Mg2Zn3O5 in R3m; PBEsol (remark: doubtful); direction-averaged optical dielectric constant 4.136; long-wavelength index of refraction (isotropic average) 2.034